Simulation summary

Sr₂CaBi₂Cu₂O₈ in Ccc2 was studied in r²SCAN+U+rVV10, where its occupation n_6s per Bi atom equals 1.6, its bismuth 6s band centre (filled states only, valence band top at zero) equals -10.57 eV, its occupation n_6p per Bi atom equals 1.6, its bismuth 6p band centre (filled states only, valence band top at zero) equals -5.23 eV, its occupation n_3d per Cu atom equals 9.2 and its copper 3d band centre (filled states only, valence band top at zero) equals -4.06 eV.
Ca₂AgAl₇ in P-4m2 was studied in DFT (r2SCAN), where its density of states at the Fermi level equals 0.22 per eV per atom.
Within DFT (r2SCAN), In₂TiO₅ in Cmcm is found to have a magnitude of e²qQ/h at the Ti site of 22.0 MHz and a position of the highest-frequency peak in the titanium NQR spectrum of 4.63 MHz.
Within DFT (r2SCAN), VMnFe₁₄ in Cmmm is found to have a closest Fe–Fe contact distance of 2.45 Å, a shortest Mn–Fe bond length of 2.49 Å and a shortest V–Fe bond length of 2.49 Å.